## TiCuZn (P4mm)
PBEsol results
volume: 13.7 Å³ per atom